DFT results

compound  space group  functional  result
SrRb6Br8  No. 148  r2SCAN+rVV10 shifted to the HSE06 gap  refractive index at 589 nm (across c) 1.66; refractive index at 589 nm (along c) 1.67
BeSiO3  No. 72  r2SCAN shifted to the HSE06 gap  refractive index at 589 nm (along a) 1.58; refractive index at 589 nm (along b) 1.57; refractive index at 589 nm (along c) 1.57